DFT results

Compound	Space group	System	Theory	Remark	Result
amorphous Si3N4 with surface densities of 4.3 NH2 and 4.3 NH per nm²	-	reaction N-H* + AlMe2(OiPr) → N-AlMe(OiPr)* + CH4 (AlMe2(OiPr) = isopropoxodimethylaluminium), 1.16 nm² supercell	r²SCAN+rVV10	one patch of a glass that a learned potential made; the slab has a lower form	Bader charge on the reacting Al atom in the transition state 2.48 e; Bader charge on the reacting C atom in the transition state -0.61 e
HF-facilitated reaction of water with Si(SiH3)2(OH)-SiH3 (a silicon cluster model) that breaks the Si–Si bond in aqueous solution	-	extra explicit waters: 3, etchant: 1 M, mechanism: associative	LC-ωPBE-D3(BJ)/SMD//B3LYP-D4	this method missed its lab check; the change with temperature is unreliable	log10 k (Eyring, per bond, k in s⁻¹, 80 °C, 1 M etchant) -9.6
α-Al2O3	R-3c	Sn on Al's site, charge 0, spin 1/2, about C3 symmetry, nucleus: Al with 6 O at 1.85 to 1.97 Å, 3.67 Å from the atom with the most spin, mean of 3 alike	DFT-HSE06	this charge is never the stable one; the isotropic part lacks core polarization	principal ²⁷Al hyperfine coupling of smallest magnitude 2.63 MHz; ²⁷Al principal hyperfine constant Aii (middle in magnitude) 2.97 MHz; principal ²⁷Al hyperfine coupling of largest magnitude 3.68 MHz
zinc-blende InP	F-43m	vacancy of P, charge +2, spin 1/2, about C3v symmetry, nucleus: In with 4 P at 2.55 to 2.59 Å, 3.98 Å from the atom with the most spin, mean of 6 alike	r²SCAN on HSE06 geometries	this charge is never the stable one	spin-up minus spin-down electron count in the atom's Voronoi cell 0.005 electrons
amorphous Ga-Zn mixed oxide with a molar Ga-to-Zn ratio of 5:1	-	Ga atom (neighbours O at 1.86, 1.87 and 1.87 Å; nearest metal Ga at 2.94 Å; 1.53 Å from the defect) with the most spin in its sphere at an O vacancy (charge +1; the missing O was bonded to 2 Ga and 1 Zn; nearest metals Ga at 1.5 Å, Zn at 2.3 Å, Ga at 2.4 Å, Ga at 3.0 Å and Zn at 3.5 Å)	HSE06 on r²SCAN geometries	a learned potential made the glass; this form is never the stable one in HSE06	s-projected atomic spin population (PAW sphere) 0.148 electrons; p spin population ρp inside the atom's PAW sphere 0.139 electrons; spin-up minus spin-down d occupation in the atom's PAW sphere 0.004 electrons
zero-bias MIM junction of FE ZrO2(001) (Pca2_1) with Nb(110) on both sides	-	8 cation planes thick, bcc Nb strained to fit the film, abrupt single-domain model, polarization counted from cubic fluorite, planes counted from the interface that the polarization points away from	r²SCAN+rVV10	not checked against measurements	cation ⟨q_Bader⟩ in cation layer 7 2.66 e; cation ⟨q_Bader⟩ in cation layer 8 2.11 e
disordered RuO2 layer on Ru(0001), with 3.8 OH per nm² (a model of ruthenium's native oxide)	-	reaction O-[C3H9Si]* + Ru(EtCp)2 → O-Ru(EtCp)* + [C3H9Si]EtCp (Ru(EtCp)2 = bis(ethylcyclopentadienyl)ruthenium) at a full inhibitor layer of (dimethylamino)trimethylsilane (bound by SiMe3(NMe2) + H* → SiC3H9* + C2H7N; 2.5 per nm²), 1.57 nm² cell, gas at 10 Pa	transition-state theory on r²SCAN+rVV10	not checked against measurements; from a constrained structure, not a true saddle; one patch of a glass that a learned potential made; with estimated vibrations	log10 of the first-order pre-exponential factor for reaction of the adsorbed species in s⁻¹ at 250 °C 12.6; log10 of the surface reaction rate constant relative to the adsorbed state, k in s⁻¹, T = 250 °C -29.2
CH3NH adsorbed on Al-terminated γ-TiAl(110)	-	-	rev-vdW-DF2	-	shortest N-Al distance (adsorbate N, surface Al) 1.99 Å; C–H bond length in the adsorbate 1.10 Å; C–N bond length in the adsorbate 1.49 Å; N–H bond length in the adsorbate 1.03 Å